Calculated properties

Ba2HfZrO6 (P4/mmm) by AM05 -> Voigt–Reuss–Hill shear modulus 102.7 GPa, Young's modulus E in the Hill approximation 253.5 GPa, second-order elastic constant C11 320.2 GPa, second-order elastic constant C12 78.67 GPa, second-order elastic constant C13 78.97 GPa
RuW2NbO8 (#65) by MACE-MPA-0 (machine-learned potential) (remark: doubtful: it relaxed to a cell whose proportions differ from the given one's by over 8%; without LO-TO splitting) -> highest optical phonon frequency at Γ 649 cm^-1
MoRu (#187) by rSCAN -> calculated VBM–CBM gap 0.00 eV [measured: Mo0.5Ru0.5 (alloy): band gap = 0 eV (a metal, no gap)]
ScHfNi4 (F-43m) by PET-OMat-S (machine-learned potential) -> Voigt–Reuss–Hill shear modulus 67.55 GPa, Young's modulus E in the Hill approximation 177.5 GPa, second-order elastic constant C11 229.4 GPa, second-order elastic constant C12 123.3 GPa, second-order elastic constant C44 79.40 GPa
zinc-blende ZnSe (#216), (001) plane strained biaxially by +1.2% by GGA-PBEsol -> calculated density 5.300 g/cm^3, average nearest-neighbour interatomic distance 2.449 Å, minimum distance from Se to its nearest neighbors 2.449 Å, distance from selenium to the furthest atom in its first coordination sphere 2.449 Å, ε⊥ (normal to the (001) plane) -1.447 % [measured: unstrained ZnSe (cubic, F-43m): density = 5.26 g/cm³]
Bi3ScO6 (P3m1) by r²SCAN (remark: doubtful: it includes the strain energy of another functional's geometry) -> formation energy -1.81 eV per atom
Al4TeSe2S, sheet, +3% biaxial strain in its plane by LDA (remark: doubtful) -> electron affinity 4.32 eV
ordered SnS0.5Se0.5 (#123), -0.8% uniaxial strain parallel to [100] by r²SCAN (remark: without LO-TO splitting) -> highest optical phonon frequency at Γ 94 cm^-1
1T-CrS2 by HSE -> net magnetization 0.71 μ_B/atom
SnGeSiN4 (Cm) by PET-OMAD-S (machine-learned potential) -> Voigt–Reuss–Hill shear modulus 157.4 GPa, Young's modulus E in the Hill approximation 384.7 GPa
TiSiC2 (#186) by GGA-PBE -> lattice constant a 3.238 Å, lattice constant c 10.41 Å, calculated density 3.512 g/cm^3, average nearest-neighbour interatomic distance 1.925 Å
TaSi2C3 (#156), +3% strain along the [0001] axis, no transverse cell relaxation by PET-OMAD-S (machine-learned potential) -> strain energy 13.38 meV/atom, σ_uniaxial (tensile > 0) 11.99 GPa
zinc-blende ZnTe by bond-order (force field) -> longitudinal sound velocity vl (polycrystalline) 3.841 km/s, transverse acoustic velocity vT in polycrystalline form 1.894 km/s, Debye temperature (elastic) 210.1 K [measured: longitudinal speed of sound = 3.8 km/s (298 K), Debye temperature = 223 K (zincblende, from elastic constants, low-temperature limit)]
Hf2TaCN2 (#6) by PET-MAD-S 1.6 (machine-learned potential) -> Voigt–Reuss–Hill shear modulus 143.8 GPa, Young's modulus E in the Hill approximation 358.6 GPa, Poisson's ratio (Hill) 0.247, longitudinal sound velocity vl (polycrystalline) 5.560 km/s, transverse acoustic velocity vT in polycrystalline form 3.222 km/s, Debye temperature (elastic) 471.0 K
Ga6Al2P7As (#156), (0001) plane strained biaxially by +0.75% by HSE06@PBE -> calculated VBM–CBM gap 1.99 eV
InGa3N3Sb (#156), (0001) plane strained biaxially by -1.6% by rVV10 -> electronic density of states near the Fermi level (within about 0.2 eV) 0.132 states/eV per atom, strain energy 7.732 meV/atom, average of the two in-plane principal stresses (tension taken as positive) -4.687 GPa